crystal; case; functional; remark; result
Mo(CH2CHCH2)(CO)2* → Mo(CO)2* + CH2CHCH2* on Mo(110); -; optB88-vdW//rev-vdW-DF2; "the same calculation in rev-vdW-DF2 missed its lab check; the barrier may be too low, as DFT didn't follow the whole path"; intrinsic activation energy of the surface step, from the adsorbed reactant 0.67 eV
splitting of adsorbed MoOCl into adsorbed MoCl and one oxygen adatom on the silicon-terminated (10-11) plane of hexagonal MoSi2; -; optB88-vdW//rev-vdW-DF2; the same calculation in rev-vdW-DF2 missed its lab check; intrinsic activation energy of the surface step, from the adsorbed reactant 0.38 eV
CH2NCCH* → CHCNCH* + H* on Ru(10-11); -; RPBE//rev-vdW-DF2; -; "intrinsic activation energy of the surface step, from the adsorbed reactant 0.72 eV; TS energy vs. gas-phase reactant -2.51 eV"
Rh(acac)3(ad) → Rh(acac)2(ad) + acac(ad) at the rhodium (111) surface; acac: acetylacetonate; r2SCAN+rVV10//rev-vdW-DF2; "the same calculation in rev-vdW-DF2 missed its lab check; the energy of spin polarization is rev-vdW-DF2's; only an estimate, as no saddle converged; the slab's lower magnetic state isn't used"; "intrinsic activation energy of the surface step, from the adsorbed reactant 0.94 eV; TS energy vs. gas-phase reactant -2.33 eV"
reaction cyclo[CH2CH2CHCHCH]* → CpH* + H* on Ru/Si-terminated CsCl-type RuSi(110); -; RPBE//rev-vdW-DF2; -; intrinsic activation energy of the surface step, from the adsorbed reactant 0.63 eV
bond scission in adsorbed SiCl2 yielding SiCl* + Cl* on the Si/Ti-terminated (131) plane of the C54 polymorph of TiSi2 (Miller indices for a < b < c); -; r2SCAN+rVV10//rev-vdW-DF2; the same calculation in rev-vdW-DF2 missed its lab check; "intrinsic activation energy of the surface step, from the adsorbed reactant 0.02 eV; TS energy vs. gas-phase reactant -3.84 eV"
decomposition of adsorbed SiHOCH(CH2N(CH3)2)(CH3) to adsorbed SiOCH(CH2N(CH3)2)(CH3) and an adsorbed hydrogen atom on the silicon-terminated (111) surface of NiSi2; -; RPBE//rev-vdW-DF2; -; intrinsic activation energy of the surface step, from the adsorbed reactant 0.28 eV
CH2OH(ads) → CH2(ads) + OH(ads) on mixed-terminated (Al/Co) CoAl(110); -; optB88-vdW//rev-vdW-DF2; the same calculation in rev-vdW-DF2 missed its lab check; intrinsic activation energy of the surface step, from the adsorbed reactant 0.09 eV